First-principles data

one Zr atom on a free-standing 1H-MoS$_2$ monolayer with a top-bottom S vacancy pair at the closest possible separation
functional: rev-vdW-DF2 on r2SCAN+rVV10 geometries
remark: not checked against measurements
activation energy for penetration of the sheet from the site where it lands: 4.04 eV

non-crystalline In–Ga–Zn oxide with [In]:[Ga]:[Zn] = 3:1:2, O atom (bonded to 1 Ga and 2 Zn; 3.09 Å from the defect) at an O vacancy holding one H (charge +1; as H on metal; the missing O was bonded to 2 In, 1 Ga and 1 Zn; nearest metals Zn at 2.0 Å, In at 2.1 Å, Ga at 2.3 Å, In at 2.5 Å and Zn at 3.2 Å)
functional: r2SCAN
remark: such values missed their lab check; a learned potential made the glass
electric quadrupole coupling constant C_Q of the O-17 nucleus: 5.07 MHz
quadrupolar asymmetry: 0.31

second intermediate in the cleavage of the Ge–O bond of the GeO$_2$ cluster model GeF$_3$-OGe(OH)$_3$ by HF$_2$⁻ in aqueous solution, 3 further explicit waters, etchant at 1 mol/L, associative path; at this point: adduct
functional: ωB97M-V/SMD//B3LYP-D4
Ge(central)–O(leaving) Wiberg index: 0.58
IAO-derived charge of the germanium center: 1.84 e
IAO-derived partial atomic charge on the O being displaced: -0.93 e

Mo(110), with half a layer of O in threefold hollows (2×1), Hf atom (bonded to 4 Br, and to 2 O of the surface) of intact adsorbed HfBr4, coverage 0.89 per nm²
functional: r2SCAN+rVV10
remark: partly dissociated, with a bond stretched by over 18%
smallest bonded Hf–Br distance: 2.49 Å
longest Hf–Br bond length: 2.96 Å
min. Hf-O bond length (to surface): 2.01 Å
Hf-O bond length to surface (max): 2.02 Å
z coordinate relative to the highest non-hydrogen atom of the slab without adsorbate: 1.5 Å

α-quartz SiO2 [P3221], Mg on Si's site, net spin 1 μB at charge +1 and 0 μB at charge 0
functional: HSE06
remark: it has rearranged away from the named sites; the same atoms are lower as another defect; such energies were too low in their lab check
vertical emission energy for radiative capture of an electron by the defect in charge state +1: 4.97 eV
vertical optical transition energy for electron ionization at q = 0: 7.76 eV
vertical photoluminescence energy for hole capture at charge 0: 0.06 eV
vertical optical ionization energy, hole to the valence band, initial charge state +1: 2.85 eV

gas-phase dissociative electron attachment e⁻ + Sn(vinyl) → Sn⁻ + C2H3
functional: PBE0-D3(BJ)//ωB97X-D3(BJ)
remark: not checked against measurements
thermochemical threshold at 0 K: 1.36 eV

alpha-Ge, S interstitial (S$_{\mathrm{i}}$), in the lowest-lying minimum on its diffusion path
functional: HSE06
remark: the same calculation in r2SCAN missed its lab check
relaxation volume in charge state 0: 23.7 Å³

rock salt Al0.67Sc0.33N with Zn on 18.8% of the cation sites and compensating vacancies on 6.25% of the N sites, stress-free, one quasi-random Al23Sc16Zn9N45 cell
functional: r2SCAN+rVV10
CN_eff(N): 5.5
average first-shell bond length of N: 2.093 Å

bare Ru(0001), reaction [CH3S]* + HfCp(NMe2)3 → NMe2* + [CH3S]Hf(C5H5)(NMe2)2 (HfCp(NMe2)3 = (cyclopentadienyl)tris(dimethylamido)hafnium) at a full inhibitor layer of methanethiol (bound by MeSH → CH3S* + ½ H2; 6.3 per nm²), less one molecule per cell,, 1.57 nm² cell, gas at 10 Pa
functional: transition-state theory on r2SCAN+rVV10
remark: not checked against measurements; an unconfirmed saddle; with estimated vibrations
log10 of the frequency factor for reaction of the adsorbed molecule in s⁻¹ at 250 °C: 8.4
log10 of the rate constant from the adsorbed state in s⁻¹ at 250 °C: -10.9

Si(111) with a monolayer of F (one on each outermost Si atom), etch step (*Si)SiF3 + H2O(g) → *SiH + SiF3(OH)(g) (H2O breaking the last Si-Si back bond; once the site has reacted with 2 F2), 1.15 nm² surface cell
functional: RPBE//r2SCAN+rVV10
remark: not checked against measurements; an adsorbed atom starts beneath the surface; may include the relief of strain in an etched pit; other bonds change too
reaction energy from separated reactants to separated products: -2.05 eV
relative energy of the adsorbed product state (separated reactants = 0): -1.85 eV
desorption energy E$_{des}$ of the volatile product: -0.20 eV

Ru_3 cluster on monolayer MoSe$_2$, most stable 3D or vertical isomer
functional: r2SCAN+rVV10
shortest Ru-Ru internuclear distance in the cluster: 2.38 Å
shortest interatomic distance to Se in the surface: 2.28 Å
net atomic charge summed over the cluster, Bader method: 0.33 e
net spin magnetization of the cluster by Hirshfeld partitioning: 3.4 Bohr magnetons
cluster–substrate binding energy excluding the relaxation of the detached cluster (positive = bound): 3.46 eV

aqueous speciation reaction [Ge(C$_6$H$_4$O$_2$)(OH)$_2$(H$_2$O)] + C$_6$H$_6$O$_2$ = [Ge(C$_6$H$_4$O$_2$)$_2$(H$_2$O)$_2$] + H$_2$O, ligand, in any protonation state: catecholate
functional: r2SCAN-D4/SMD//B3LYP-D4 with 12 explicit outer waters
remark: not checked against measurements, and ωB97M-V/SMD's mean absolute error on binding constants is 1.8 log units
log K$_{eq}$ at 25 °C: 6.8